Calculated properties

## HZO (HfZrO₄) (space group Pc), W_Hf–C_O complex, C1-symmetry defect of charge -1 at a 3-fold coordinated oxygen site, polar orthorhombic structure with alternating (001) layers of hafnium and zirconium
r2SCAN meta-GGA results
C–W bond length at the defect: 1.799 angstrom
total spin moment m_spin: 1 μ_B